Task: estimate the r²SCAN result for ScGaSiO5 (Pnma).
Answer: cell volume per atom 12.3 Å³ per atom

Task: estimate the r²SCAN result for NiPd6Cu7 (R-3) (remark: the magnetic order is undecided).
Answer: net magnetization 0.07 μ_B/atom

Task: estimate the r2SCAN+rVV10 result for VAg2As2 (No. 115).
Answer: formation energy per atom 0.05 eV atom⁻¹

Task: estimate the r²SCAN result for HfZr8Os3B12 (No. 25).
Answer: G 176 GPa and Young's modulus E 423 GPa

Q: What does r²SCAN give for Li2Tc4O9 (P-3c1)?
A: The largest local moment is 1.51 μ_B, the J_s is 0.00 T and the energy gain of the FM state over the most stable alternative spin configuration is -192 meV per magnetic atom.

Task: estimate the r²SCAN result for K4FeTe3 (Cc).
Answer: largest local moment 3.32 μ_B, J_s 0.00 T and energy gain of the FM state over the most stable alternative spin configuration -7 meV per magnetic atom

Q: What does r2SCAN+U give for CuNiO2 (No. 141)?
A: The calculated density is 6.72 g/cm³ and the energy relative to competing phases is 22 meV atom⁻¹.

Task: estimate the r²SCAN result for YZrIrO6 (No. 9).
Answer: calculated density 7.21 g/cm³, energy relative to competing phases 81 meV atom⁻¹, E_coh per atom 6.36 eV atom⁻¹ and total DOS at the Fermi energy 0.15 per eV per atom